Formula & Space group & System & Theory & Remark & Result \\
\hline
orthorhombic HgCd₂Te₃ & Cmc2₁ & - & r2SCAN and r2SCAN+rVV10 & - & highest infrared-active longitudinal optical mode frequency 161 1/cm \\
triclinic Ca₂Mo₃O₈ & P1̄ & 600 K & r2SCAN+U & - & Λ_median of heat-carrying phonons 16 nm; median group velocity of heat-carrying phonons 3.1 km/s; thermal-conductivity-weighted median phonon lifetime 4.6 ps \\
orthorhombic LiZnPO₄·H₂O & Pna2₁ & - & r²SCAN & signs depend on the cell's orientation & purely electronic Pockels coefficient r42 0.12 pm/V; purely electronic Pockels coefficient r23 0.13 pm/V; purely electronic Pockels coefficient r13 0.29 pm/V; purely electronic Pockels coefficient r33 -0.62 pm/V; purely electronic Pockels coefficient r51 0.28 pm/V \\
cubic cesium hexachlororhenate & Fm3̄m & - & HSE06 & - & optical dielectric constant 3.01; optical index n 1.74; optical birefringence 0.000; R (below E_g) 0.072; electronic polarisability 25.2 Å³ per formula unit \\
monoclinic BeAs₂ & C2/c & free holes & r2SCAN with spin–orbit coupling & The undoped crystal's own electrons and holes change the coefficient by 10 μV/K or more up to 10¹⁸ per cm³ at 600 K and up to 10¹⁹ at 900 K, and the second set's often at heavier doping and lower temperature too. Those values hang on the gap, and on giving electrons and holes the same relaxation time. r2SCAN usually makes a gap too narrow. HSE06 gives these bands a gap of 0.92 eV & maximum power factor per unit relaxation time (PF/τ) for Seebeck magnitudes ≥ 100 μV/K at 300 K 5.1 ×10¹⁰ W/(m K² s); maximum power factor per unit relaxation time (PF/τ) for Seebeck magnitudes ≥ 100 μV/K at 600 K 27 ×10¹⁰ W/(m K² s) \\
Gd4GeO8 & Pnma & at 300 K & r²SCAN & - & wavenumber below which modes carry 50% of the heat in a polycrystal with 100 nm grains 69 1/cm; wavenumber below which modes carry 90% of the heat in a polycrystal with 100 nm grains 197 1/cm \\
NaHoP2O7 & P21/c & - & r²SCAN & - & square root of the a-axis mean-square displacement of P at 298 K 0.084 Å; b-axis RMS displacement of P at 298 K 0.081 Å; 298 K rms displacement ⟨u_c²⟩^(1/2) of phosphorus atoms 0.081 Å; square root of the a-axis mean-square displacement of O at 298 K 0.115 Å; b-axis RMS displacement of O at 298 K 0.116 Å; 298 K rms displacement ⟨u_c²⟩^(1/2) of oxygen atoms 0.107 Å \\
rhombohedral Nb₂Ru₃Ge₂ & R3m & 600 K & r²SCAN & - & phonon frequency at which cumulative κ_lat reaches 50% of the total 99 1/cm; phonon frequency at which cumulative κ_lat reaches 90% of the total 202 1/cm \\